Simulation summary

MnSbTe4 (C2/m) by r2SCAN+rVV10 => Mn 3d PDOS at E_F (states/eV/Mn atom) 0.32, Sb 5s PDOS at E_F (states/eV/Sb atom) 0.16, Sb 5p PDOS at E_F (states/eV/Sb atom) 0.11, Te 5s PDOS at E_F (states/eV/Te atom) 0.014, Te 5p PDOS at E_F (states/eV/Te atom) 0.54
Ag2AuGa8 (C2/m) by r2SCAN meta-GGA => Ag 4d PDOS at E_F (states/eV/Ag atom) 0.057, Au 5d PDOS at E_F (states/eV/Au atom) 0.095, Ga 4s PDOS at E_F (states/eV/Ga atom) 0.090, Ga 4p PDOS at E_F (states/eV/Ga atom) 0.25